Computed values

Q: What does r²SCAN give for kesterite Ag2ZnGeS4 [I-4] (on the lattice of Ag2ZnSiS4)?
A: The calculated bandgap energy is 1.5 eV.
In the lab, unstrained Ag2ZnGeS4 (tetragonal, I-42m) shows a band gap of 2.5 eV.

Task: estimate the LDA result for Cd3ZnO4 [I4/mmm] (remark: doubtful: it includes the strain energy of another functional's geometry).
Answer: ΔH_f -1.3 eV per atom

Q: What does r²SCAN give for Bi3Cd4Cs [#123]?
A: The D_calc is 7.306 g/cm^3, the mean nearest-neighbour distance is 3.120 Å, the a-axis length is 4.846 Å, the unit-cell edge length c is 11.70 Å and the mean distance between the cadmium site and the 9 closest atoms is 3.299 Å.

Task: estimate the r²SCAN result for IrCu3 [#139].
Answer: bulk resistivity at room temperature 20 μΩ cm

Q: What does HSE give for SnGa2Mg4Ba [#123] (remark: without LO-TO splitting)?
A: The highest phonon wavenumber at q = 0 (without LO–TO splitting) is 248 cm^-1.

Task: estimate the r²SCAN-L result for Nb2CrRu [Fm-3m].
Answer: ΔH_f -0.2 eV per atom

Task: estimate the r²SCAN result for PtTiZr2 [#123] (on the lattice of Zr2TiNi).
Answer: density of states within about 0.2 eV of the Fermi energy 0.866 states/eV per atom and mean magnitude of the group velocity on the Fermi surface 3.035 10⁵ m/s

Task: estimate the evGW@r²SCAN result for Mo3S5Se [#156].
Answer: calculated bandgap energy 1.3 eV

Task: estimate the HSE result for InLiLaNaCl6 [#146].
Answer: effective mass of electrons 1.49 m₀

Q: What does LDA give for Pd3NiO4 [#69] (remark: doubtful: it includes the strain energy of another functional's geometry)?
A: The excess enthalpy over a mechanical mixture of P42/mmc PdO and P42/mmc NiO is 11.36 meV atom⁻¹.

Task: estimate the SevenNet-0 (machine-learned potential) result for Rb2HOCl [P21/m].
Answer: Voigt–Reuss–Hill shear modulus 6.01 GPa, modulus of elasticity (Hill average) 15.82 GPa, highest phonon frequency at q = 0 for the cell used in the calculation 3712 cm^-1, polycrystalline Poisson's ratio ν (Hill average) 0.315, polycrystalline longitudinal sound velocity 2.777 km s⁻¹ and transverse sound velocity v_t of the polycrystalline aggregate 1.442 km s⁻¹

Q: What does PET-MAD-S 1.6 (machine-learned potential) give for SnCd3S2Te2 [#156] (at 6 GPa) (remark: without LO-TO splitting)?
A: The highest phonon wavenumber at q = 0 (without LO–TO splitting) is 296 cm^-1.

Task: estimate the r²SCAN result for GaInTe [#156].
Answer: density of states within about 0.2 eV of the Fermi energy 0.305 states/eV per atom and mean magnitude of the group velocity on the Fermi surface 8.125 10⁵ m/s

Task: estimate the EAM (force field) result for Ag2CuAu3 [#12] (-1.5% uniaxial strain along [010]) (remark: without LO-TO splitting).
Answer: highest phonon wavenumber at q = 0 (without LO–TO splitting) 166 cm^-1

Task: estimate the revPBE0 result for Zn3CdS3Te [#8] (+3% uniaxial strain along [100], other dimensions held).
Answer: calculated direct band gap 1.760 eV, ΔE vs. the undeformed cell 6.217 meV atom⁻¹ and σ (uniaxial, tension positive) 2.723 GPa

Task: estimate the GGA-PBEsol result for AlSnY2C [#123].
Answer: V/N 20 A^3/atom